Simulation summary

Formula; Case; Theory; Remark; Result
dissociation of adsorbed HCOOH into adsorbed HCO and OH on Ru(10-15) with 1.8 ethylcyclopentadienyl (EtCp) per nm² already adsorbed; in-plane cell area 1.69 nm²; optB88-vdW//rev-vdW-DF2; "the same calculation in rev-vdW-DF2 missed its lab check on clean surfaces' barriers; any barrier to entering the layer is left out"; energy of the activated complex relative to the reactant in the gas phase -0.89 eV
MoH2Cp2* → MoH2(Cp)* + (Cp)* on Mo(321) precovered with 10.8 O per nm²; in-plane cell area 1.67 nm²; r²SCAN+rVV10//rev-vdW-DF2; "the same calculation in rev-vdW-DF2 missed its lab check on clean surfaces' barriers; the saddle has no imaginary mode on a rigid slab"; "energy of the activated complex relative to the reactant in the gas phase -2.47 eV; transition-state destabilization relative to the clean surface, both energies referenced to the gas (positive = less stable) 2.59 eV"
NH3* dissociation to NH2* + H* on CH2CHCH2/Ir(211) with 1.8 CH2CHCH2 species/nm²; in-plane cell area 1.09 nm²; optB88-vdW//rev-vdW-DF2; "the same calculation in rev-vdW-DF2 missed its lab check on clean surfaces' barriers; any barrier to entering the layer is left out"; energy of the activated complex relative to the reactant in the gas phase -0.19 eV
the reaction RhH(CO)4* → Rh(CO)4* + H* on Rh(111) precovered with 7.9 CO per nm²; 1.01 nm² cell; rev-vdW-DF2; "this method missed its lab check on clean surfaces' barriers; only an estimate, as no saddle converged"; energy of the activated complex relative to the reactant in the gas phase -2.43 eV